Q: What does r2SCAN+rVV10 give for Au(001) in contact with NiGe(111)?
A: The W<sub>sep</sub> is 2.26 J/m2, the interfacial work of adhesion (bounded above by 2γ of the metal) is 2.26 J/m2 and the film–substrate separation is 1.88 Å.

Task: estimate the r2SCAN+rVV10 result for Pmc21 InGaN2(100) [wurtzite (11-20)] on F-43m SiGe(110).
Answer: W<sub>sep</sub> 2.19 J/m2, shortest distance across the interface 1.72 Å and interface dipole -0.84 eV

Task: estimate the r2SCAN result for Ni3Sn4 on Si(111).
Answer: interfacial energy per unit area (γ<sub>int</sub>) 0.51 J/m2

Task: estimate the r2SCAN+rVV10 result for RbPrSe<sub>2</sub>(10-14) grown on AgScO<sub>2</sub>(01-12).
Answer: W<sub>sep</sub> 0.66 J/m2, shortest distance across the interface 2.30 Å and interface dipole -0.16 eV

Task: estimate the HSE06 result for As in place of Ge or Si at the interface of Si0.5Ge0.5 on Si(111) (1.95×10¹⁴ per cm²) (remark: the alloy is an ordered stand-in).
Answer: dopant segregation energy (interface minus Si bulk) 0.01 eV, E(solute at interface) − E(solute in bulk Si<sub>0.5</sub>Ge<sub>0.5</sub>) -0.08 eV and relative solute energy in bulk Si<sub>0.5</sub>Ge<sub>0.5</sub> (solute in bulk Si taken as zero) 0.09 eV

Q: What does r2SCAN with hybrid band edges give for the interface between Ta<sub>0.6</sub>Mg<sub>0.4</sub>O<sub>1.9</sub> and Si (remark: a learned potential made the glass; this method failed its lab check)?
A: The conduction band lineup (Ta<sub>0.6</sub>Mg<sub>0.4</sub>O<sub>1.9</sub> measured from Si) is 1.12 eV and the valence band lineup (Si measured from Ta<sub>0.6</sub>Mg<sub>0.4</sub>O<sub>1.9</sub>) is 4.038 eV.

Q: What does r2SCAN with hybrid band edges give for the interface between Er<sub>0.5</sub>Si<sub>0.5</sub>O<sub>1.07</sub>N<sub>0.46</sub> and GaN (remark: a learned potential made the glass; this method failed a lab check: barrier for electrons; 4f levels left out)?
A: The conduction band lineup (Er<sub>0.5</sub>Si<sub>0.5</sub>O<sub>1.07</sub>N<sub>0.46</sub> measured from GaN) is 2.121 eV.

Task: estimate the r2SCAN+rVV10 result for Cd(10-11) grown on PbZrO<sub>3</sub>(001).
Answer: shortest distance across the interface 2.38 Å and interface dipole 0.99 eV